With r2SCAN, we obtain for YAlO3 in R32 (under biaxial strain of -2% in the (0001) plane) an energy relative to the unstrained structure of 11.05 meV/atom and a mean biaxial stress (tension positive) of -7.681 GPa.
Calculations on GeSi2O6 in C222 ([001] axis strained uniaxially by -0.75%) with rigid-ion Morse (force field) yield an energy relative to the unstrained structure of 0.228 meV/atom and a uniaxial tensile stress (negative in compression) of -0.638 GPa.
Calculations on ScAlO3 in R32 ([0001] axis strained uniaxially by -2.4%) with rigid-ion Morse (force field) yield an energy relative to the unstrained structure of 5.304 meV/atom and a uniaxial tensile stress (negative in compression) of -6.927 GPa.
With PET-OMat-S (machine-learned potential), we obtain for Ce3TaO6Cl3 in P6_3/m (under biaxial strain of +0.8% in the (0001) plane) an energy relative to the unstrained structure of 0.913 meV/atom and a mean biaxial stress (tension positive) of 1.143 GPa.
Calculations on Zn3SSeTe in P3m1 (under biaxial strain of -0.75% in the (0001) plane) with PBE yield an energy relative to the unstrained structure of 1.139 meV/atom and a mean biaxial stress (tension positive) of -0.861 GPa.
Calculations on Mg8S4Se3Te in P3m1 (under biaxial strain of +2.25% in the (0001) plane) with PET-OMat-S+D3(BJ) (machine-learned potential) yield an energy relative to the unstrained structure of 6.616 meV/atom and a mean biaxial stress (tension positive) of 1.846 GPa.
Calculations on Ba3SrTa2O9 in P-3m1 (+2% biaxial strain in (11-20), no Poisson relaxation) with SevenNet-l3i5 (machine-learned potential) yield an energy relative to the unstrained structure of 7.625 meV/atom and a mean biaxial stress (tension positive) of 3.663 GPa.
Calculations on a nanosheet of Bi4S3Te3 (uniaxially strained in-plane by +2%, normal to a shortest lattice vector) with PET-OMAD-S (machine-learned potential) yield an energy relative to the unstrained structure of 1.679 meV/atom and a 2D uniaxial stress σ (positive in tension) of 0.899 N/m.